## trigonal BaMn2N2 [P-3m1, No. 164]
DFT (r2SCAN) results
maximum local magnetic moment: 3.36 Bohr magnetons
μ_0M_s: 0.00 T
Fermi-level spin polarization magnitude: 0.0 %